Calculated properties

Ni2Pt6GeSi3 (space group Pm)
functional: revTPSS
remark: doubtful: it includes the strain energy of another functional's geometry
ΔH_mix relative to Ni8GeSi3 (Pm) and Pt8GeSi3 (Pm): 39.59 meV/atom